Simulation summary

r²SCAN run on Ar2NaSbF6 [Fm-3m] finished: modulus of rigidity = 5.5 GPa, modulus of elasticity = 15 GPa
r²SCAN run on Hf2Pd2In [#127] finished: modulus of rigidity = 58 GPa, modulus of elasticity = 153 GPa
r²SCAN run on GdTa2Ge [#63] finished: modulus of rigidity = 47 GPa, modulus of elasticity = 124 GPa
r²SCAN run on NaB3CN2 [#6], no spin finished: modulus of rigidity = 70 GPa, modulus of elasticity = 174 GPa
r²SCAN run on CaRh2As2 [#139] finished: modulus of rigidity = 32 GPa, modulus of elasticity = 87 GPa
r²SCAN run on LiPt2Ga [I4/mmm] finished: modulus of rigidity = 71 GPa, modulus of elasticity = 188 GPa
r²SCAN run on NiBe2 [#139] finished: modulus of rigidity = 126 GPa, modulus of elasticity = 302 GPa
r²SCAN run on Li4Mo3O11 [#5], no spin finished: modulus of rigidity = 9 GPa, modulus of elasticity = 22 GPa
r²SCAN run on GdRhH3 [#221] finished: modulus of rigidity = 27 GPa, modulus of elasticity = 76 GPa
GGA-PBE run on GaAl3O6 [P2] finished: modulus of rigidity = 126.6 GPa, modulus of elasticity = 319 GPa
r²SCAN run on 1T-lithium titanium disulfide [#164] finished: modulus of rigidity = 48 GPa, modulus of elasticity = 113 GPa
r2SCAN+rVV10 run on Zn2AlAsTe2 [#156] finished: modulus of rigidity = 31 GPa, modulus of elasticity = 78 GPa
r²SCAN run on CrRuRhSb [#216] finished: modulus of rigidity = 72 GPa, modulus of elasticity = 192 GPa
GGA-PBE run on IrPS [#31] finished: modulus of rigidity = 108.9 GPa, modulus of elasticity = 272 GPa
r²SCAN run on lithium orthoantimonate [#15] finished: modulus of rigidity = 64.2 GPa, modulus of elasticity = 158 GPa
GGA-PBE run on Cr6CSb2N [#225] finished: modulus of rigidity = 63 GPa, modulus of elasticity = 167 GPa
r²SCAN run on YReSi [P-62m] finished: modulus of rigidity = 62 GPa, modulus of elasticity = 163 GPa
r²SCAN run on Cr3Re2C3 [#187] finished: modulus of rigidity = 182 GPa, modulus of elasticity = 454 GPa
GGA-PBE run on GdAu4Si2 [#65] finished: modulus of rigidity = 31.2 GPa, modulus of elasticity = 86 GPa
GGA-PBE run on NaCl [P63/mmc] finished: modulus of rigidity = 5.6 GPa, modulus of elasticity = 15 GPa; vs experimental value: NaCl (Fm-3m): shear modulus = 14.8 GPa (treated as isotropic solid); NaCl (rock salt, Fm-3m): Young's modulus = 40 GPa
r²SCAN run on Sc2MgC [#164] finished: modulus of rigidity = 42 GPa, modulus of elasticity = 104 GPa
r²SCAN run on RbAgF3 [#140] finished: modulus of rigidity = 17 GPa, modulus of elasticity = 46 GPa
GGA-PBE run on TbMg2 [#191] finished: modulus of rigidity = 23 GPa, modulus of elasticity = 57 GPa
GGA-PBE run on orthorhombic osmium diboride [#59] finished: modulus of rigidity = 169 GPa, modulus of elasticity = 430 GPa; vs experimental value: Young's modulus = 410 GPa
r²SCAN run on SrCu2O4 [Fmmm], no spin finished: modulus of rigidity = 34 GPa, modulus of elasticity = 89 GPa
r²SCAN run on Ti2W4Ni3B6 [#71] finished: modulus of rigidity = 211.1 GPa, modulus of elasticity = 515 GPa
GGA-PBE run on TiSiSb [P4/nmm] finished: modulus of rigidity = 90 GPa, modulus of elasticity = 212 GPa
r²SCAN run on Ba2ZrB4O10 [#5] finished: modulus of rigidity = 112 GPa, modulus of elasticity = 272 GPa
r²SCAN run on NbCoB [#62] finished: modulus of rigidity = 160 GPa, modulus of elasticity = 401 GPa
r²SCAN run on Ba3Pb2O7 [#139] finished: modulus of rigidity = 56 GPa, modulus of elasticity = 143 GPa
GGA-PBE run on alpha-tungsten silicide finished: modulus of rigidity = 189.6 GPa, modulus of elasticity = 441 GPa; vs experimental value: shear modulus = 204 GPa, Young's modulus = 468 GPa
r2SCAN+rVV10 run on Rb3Mo7S14F3 [#2] finished: modulus of rigidity = 17 GPa, modulus of elasticity = 46 GPa